| Crystal | Case | Theory | Remark | Result |
|---|---|---|---|---|
| amorphous GeO2 | reaction Ge-O + NH3 → Ge-NH2 + H-O of one molecule with one Ge-O bond, at one 1.76 Å bond picked as typical, with the attacked Ge bonded to O at 1.76, O at 1.76, O at 1.76 and O at 1.77 Å, and the leaving O to 2 Ge at an angle of 126° to the bond, before the molecule comes | r²SCAN+rVV10 | a learned potential made the glass | Bader charge of the attacked Ge 2.48 e; Bader charge of the leaving O -1.26 e |
| glassy GeSe | reaction Ge-Se + CH3OH → Ge-OCH3 + H-Se of one molecule with one Ge-Se bond, one site picked for a low TS, d(Ge–Se) = 2.36 Å, CN(attacked Ge) = 4 Se, CN(leaving Se) = 2 Ge, θ(Ge–Se–Ge) = 97°, pre-reactive complex | r²SCAN+rVV10 | a learned potential made the glass | Bader charge of the attacked Ge 0.96 e; Bader charge of the leaving Se -0.50 e; Bader charge of the molecule's O -1.20 e; Bader charge of the transferred H 0.60 e |